DFT results

| compound | system | method | remark | result |
|---|---|---|---|---|
| amorphous indium zinc oxide with an atomic In:Zn ratio of 1:2 | Zn atom (bonded to 4 O; 2.53 Å from the defect) at interstitial H (charge -1; as a hydroxyl; nearest metals In at 2.4 Å, Zn at 2.5 Å, Zn at 2.5 Å, In at 2.6 Å and Zn at 3.4 Å) | LAK on r²SCAN geometries | such values missed their lab check; a learned potential made the glass; it may ionize in a larger cell; metals trap two of the electrons, and in HSE06 such forms are almost never as stable as charge +1 | ⁶⁷Zn C_Q 21.5 MHz |
| amorphous gallium zinc oxide with an atomic Ga:Zn ratio of 1:2 | Zn atom (bonded to 3 O; 3.44 Å from the defect) at an O vacancy (charge 0; the missing O was bonded to 1 Ga and 3 Zn; nearest metals Zn at 1.5 Å, Ga at 1.7 Å, Zn at 2.2 Å, Zn at 2.2 Å and Zn at 3.3 Å) | r2SCAN meta-GGA | such values missed their lab check; a learned potential made the glass | ⁶⁷Zn C_Q 52.3 MHz; electric field gradient asymmetry parameter 0.46 |
| amorphous In-Ga-Zn-O (In:Ga:Zn = 2:1:3) | Zn atom (bonded to 5 O; to 4 O without the defect; 3.46 Å from the defect) at interstitial H (charge +1; as a hydroxyl; nearest metals Zn at 2.3 Å, Zn at 2.5 Å, Zn at 2.5 Å, Zn at 2.6 Å and Ga at 2.8 Å) | HSE06 on r²SCAN geometries | such values missed their lab check; a learned potential made the glass; the sign means little, as η is near 1 | ⁶⁷Zn C_Q -11.4 MHz |
| a-InGaZnO4 obtained at a quenching rate of 3 K ps⁻¹ | Zn atom (bonded to 5 O; to 4 O without the defect; 3.99 Å from the defect) at interstitial H (charge +1; as a hydroxyl; nearest metals Ga at 2.3 Å, Ga at 2.6 Å, In at 2.8 Å, Zn at 2.9 Å and In at 3.0 Å) | HSE06 on r²SCAN geometries | such values missed their lab check; a learned potential made the glass; includes a lasting rearrangement of the glass | ⁶⁷Zn C_Q -16.8 MHz |
| amorphous In-Ga-Zn-O (In:Ga:Zn = 1:4:1) | Zn atom (bonded to 5 O and 1 H; to 5 O without the defect; 1.80 Å from the defect) at interstitial H (charge -1; as H on metal; nearest metals Ga at 1.6 Å, Zn at 1.8 Å, Ga at 2.8 Å, Ga at 2.9 Å and In at 3.1 Å) | r2SCAN meta-GGA | such values missed their lab check; a learned potential made the glass; usually not the lowest form at this charge; includes a lasting rearrangement of the glass | ⁶⁷Zn C_Q 11.1 MHz; electric field gradient asymmetry parameter 0.31 |
| amorphous Ga-Zn oxide (Ga:Zn = 1:5) | Zn atom (bonded to 4 O; 2.62 Å from the defect) at an O vacancy holding one H (charge +1; as H on metal; the missing O was bonded to 1 Ga and 3 Zn; nearest metals Ga at 1.8 Å, Zn at 2.1 Å, Zn at 2.6 Å, Zn at 2.8 Å and Ga at 3.2 Å) | LAK on r²SCAN geometries | such values missed their lab check; a learned potential made the glass | ⁶⁷Zn C_Q 34.4 MHz |
| amorphous In-Zn oxide (In:Zn = 1:5) | Zn atom (bonded to 4 O; to 3 O without the defect; 2.53 Å from the defect) at interstitial H (charge -1; as a hydroxyl; nearest metals Zn at 2.3 Å, Zn at 2.5 Å, Zn at 2.5 Å, Zn at 2.5 Å and In at 2.8 Å) | r2SCAN meta-GGA | such values missed their lab check; a learned potential made the glass; it may ionize in a larger cell; metals trap two of the electrons, and in HSE06 such forms are almost never as stable as charge +1; includes a lasting rearrangement of the glass; the sign means little, as η is near 1 | ⁶⁷Zn C_Q -24.3 MHz; electric field gradient asymmetry parameter 0.98 |
| amorphous In-Ga-Zn oxide (In:Ga:Zn = 5:1:6) | Zn atom (bonded to 4 O; 3.09 Å from the defect) at an O vacancy holding one H (charge +1; as H on metal; the missing O was bonded to 1 In and 2 Zn; nearest metals Zn at 1.9 Å, Zn at 2.0 Å, In at 2.3 Å, Zn at 2.8 Å and Zn at 3.1 Å) | HSE06 on r²SCAN geometries | such values missed their lab check; a learned potential made the glass; includes a lasting rearrangement of the glass | ⁶⁷Zn C_Q 22.2 MHz |